Computed values

DFT (LDA) gives RbCuC2 [P4/mmm] an elastic constant C33 of 363.4 GPa, an elastic constant C44 of 1.30 GPa and a Poisson's ratio (Hill average) of 0.306.
DFT-r2SCAN gives tetragonal Ca2Ti2O5 [P4/mmm, No. 123] an elastic constant C33 of 196.1 GPa, an elastic constant C44 of 54.92 GPa, a Poisson's ratio (Hill average) of 0.287, a longitudinal speed of sound in a polycrystal of 8.139 km/s, a transverse speed of sound in a polycrystal of 4.450 km/s and an elastic Debye temperature of 643.7 K.
DFT-r2SCAN predicts that tetragonal V2TaIr9 [P4/mmm, No. 123] has an elastic constant C33 of 580.1 GPa, an elastic constant C44 of 278.2 GPa, a Poisson's ratio (Hill average) of 0.229, a longitudinal speed of sound in a polycrystal of 5.773 km/s, a transverse speed of sound in a polycrystal of 3.423 km/s and an elastic Debye temperature of 466.5 K.
DFT-PBEsol predicts that tetragonal Ba2Ag4InSi3 [P-4m2, No. 115] has an elastic constant C33 of 106.0 GPa, an elastic constant C44 of 40.51 GPa, a Poisson's ratio (Hill average) of 0.296, a longitudinal speed of sound in a polycrystal of 4.106 km/s, a transverse speed of sound in a polycrystal of 2.208 km/s and an elastic Debye temperature of 261.3 K.
DFT-PBEsol gives V3MoC4 [I4/mmm] an elastic constant C33 of 722.2 GPa, an elastic constant C44 of 187.0 GPa, a Poisson's ratio (Hill average) of 0.230, a longitudinal speed of sound in a polycrystal of 9.686 km/s, a transverse speed of sound in a polycrystal of 5.735 km/s and an elastic Debye temperature of 905.1 K.
DFT-PBEsol predicts that tetragonal Mg6SnSiO2 [P4/mmm, No. 123] has an elastic constant C33 of 144.7 GPa, an elastic constant C44 of 57.96 GPa, a Poisson's ratio (Hill average) of 0.226, a longitudinal speed of sound in a polycrystal of 6.601 km/s, a transverse speed of sound in a polycrystal of 3.926 km/s and an elastic Debye temperature of 518.8 K.
PBEsol+D3(BJ) predicts that rhombohedral Ba2AsBr [R-3m, No. 166] has an elastic constant C33 of 42.04 GPa, an elastic constant C44 of 28.68 GPa, a Poisson's ratio (Hill average) of 0.277, a longitudinal speed of sound in a polycrystal of 3.502 km/s, a transverse speed of sound in a polycrystal of 1.946 km/s and an elastic Debye temperature of 197.0 K.
DFT-r2SCAN predicts that rhombohedral Zn2RhAl3 [R-3m, No. 166] (at 10 GPa) has an elastic constant C33 of 302.1 GPa, an elastic constant C44 of 73.53 GPa, a Poisson's ratio (Hill average) of 0.303, a longitudinal speed of sound in a polycrystal of 6.360 km/s, a transverse speed of sound in a polycrystal of 3.380 km/s and an elastic Debye temperature of 464.0 K.